{"formula": "fcc Pt(111) deposited on palmierite-type Sr3V2O8(0001)", "xc": "r2SCAN+rVV10 with HSE06 band edges", "remark": "this method failed a lab check: a barrier's change between two metals on one substrate", "Φ_Bn [eV]": 2.46, "Φ_Bp [eV]": 2.77}
{"formula": "cubic NiAl(110) deposited on tetragonal AgAlS2(101)", "xc": "r2SCAN+rVV10 with HSE06 band edges", "remark": "this method failed a lab check: a barrier's change between two metals on one substrate", "Φ_Bn [eV]": 1.43, "Φ_Bp [eV]": 1.77}
{"formula": "Sc5Si3 on SiGe(001)", "xc": "r2SCAN with HSE06 band edges", "Φ_Bn [eV]": 0.347, "Φ_Bp [eV]": 0.687}
{"formula": "Ni(001) on ZrO2(210) (polar orthorhombic hafnia structure)", "xc": "r2SCAN+rVV10 with HSE06 band edges", "Φ_Bn [eV]": 1.81, "experiment": "Ni on ZrO2: Schottky barrier for electrons 3.2 eV (ALD film on (100) Si, internal photoemission)"}